Computed values

Within HSE, the (1 0 0) facet of TiNi3Al4 in I4/mmm, no. 139 (5.8 Å film) is found to have a work function of 4.5 eV.
The (0 0 1) facet of CoNiSi in Pnma, no. 62 (14.0 Å film) was studied in HISS, where its work function equals 4.8 eV.
Within DFT-LDA, a (110)-oriented slab of CuAl5 (about 9 Å thick ({111} on the underlying cubic axes), with Ga for the outermost Al) is found to have a work function of 4.3 eV.
Within r²SCAN+SOC, the (0 0 1) facet of ScSnTe in P4/nmm, no. 129 (8.8 Å film) is found to have a work function of 5.3 eV.